* Y2NiBi2 (R3m): HSE06+D3 magnetic moment per atom 0.00 μ_B/atom
* vanadium(II) phosphate (P2₁/c): HSE magnetic moment per atom 0.00 μ_B/atom
* Ir₄Sr₅As₄Cl₂F₄ (I4/mmm): r2SCAN+rVV10 magnetic moment per atom 0.00 μ_B/atom
* Cd₁₅PdTe₁₅ (cadmium palladium telluride) (Pmn2₁): r²SCAN magnetic moment per atom 0.00 μ_B/atom
* Ni₄Co₄Ga₃O₁₆ (nickel cobalt gallium oxide) (P4̄m2): r²SCAN magnetic moment per atom 0.00 μ_B/atom
* PaNS (Pnma): optB86b-vdW magnetic moment per atom 0.00 μ_B/atom
* intermetallic ThCuBe (P6₃/mmc): r²SCAN magnetic moment per atom 0.00 μ_B/atom
* Na6MgCd3Sb2O12 (P2): r²SCAN magnetic moment per atom 0.00 μ_B/atom
* Ti₂MoN₃ (titanium molybdenum nitride) (R3̄m): r²SCAN magnetic moment per atom 0.00 μ_B/atom
* Co₃NiGe₄ (cobalt nickel germanide) (R3): r²SCAN magnetic moment per atom 0.00 μ_B/atom
* SrMg₁₅O₁₆ (strontium magnesium oxide) (Im3̄m): r²SCAN magnetic moment per atom 0.00 μ_B/atom
* La₃CO₂ (P3̄m1): r²SCAN magnetic moment per atom 0.00 μ_B/atom
* VRe₄B₃ (vanadium rhenium boride) (I4/mcm): GGA-PBEsol magnetic moment per atom 0.00 μ_B/atom
* HfTcSi2 (Pbam): r²SCAN magnetic moment per atom 0.00 μ_B/atom
* BaCdH₄ (barium cadmium hydride) (Pnma): r²SCAN magnetic moment per atom 0.00 μ_B/atom
* W₂PO₈F (C2): HSE06+D3 magnetic moment per atom 0.00 μ_B/atom
* Th₄C₃N (R3̄m): r²SCAN magnetic moment per atom 0.00 μ_B/atom
* Y₁₈MnMo₅O₃₆ (yttrium manganese molybdenum oxide) (P3̄): r2SCAN+U (remark: the magnetic order is undecided) magnetic moment per atom 0.12 μ_B/atom
* KGaZrSe₄ (potassium gallium zirconium selenide) (C2/m): HSE magnetic moment per atom 0.00 μ_B/atom
* As₄TeSe₅ (Cm): r2SCAN+rVV10 magnetic moment per atom 0.00 μ_B/atom
* Ag₄MgAl₃O₈ (silver magnesium aluminum oxide) (R3̄m): r²SCAN (remark: the magnetic order is undecided) magnetic moment per atom 0.06 μ_B/atom
* Ni3S4 (Fd-3m): r²SCAN magnetic moment per atom 0.04 μ_B/atom
* VCsO₂Cl₂ (Pnma): r2SCAN+rVV10 magnetic moment per atom 0.00 μ_B/atom
* Y3Bi2Se (P-3m1): r2SCAN+rVV10 magnetic moment per atom 0.00 μ_B/atom